Calculated properties

At the HLE16 level, Lu substituting for Pt in half-Heusler TiPtGe [F-43m] (25% Lu) (remark: doubtful: the cell's symmetry or starting geometry may have kept it from a lower structure) shows a total spin moment per cell of 1 μ_B and a maximum atom-resolved spin moment of 0.203 μ_B.

According to LDA, the V_{Cl}× defect in Cs2LiTlCl6 [Fm-3m] (30-atom cell) (remark: doubtful: the moment doesn't fit the electron count, so bands are partly filled on this k-mesh) has a total spin moment per cell of 0.776 μ_B and a maximum atom-resolved spin moment of 0.249 μ_B.

According to PBEsol, the Ru_{Al} defect in calcium titanate-type magnesium aluminum oxide (1 in 12) has a total spin moment per cell of 1 μ_B and a maximum atom-resolved spin moment of 0.630 μ_B.

According to r2SCAN+rVV10, Mn substituting for Cu in Mg6LaCu2 [P4/mmm] (25% Mn) has a total spin moment per cell of 3.64 μ_B and a maximum atom-resolved spin moment of 4.020 μ_B.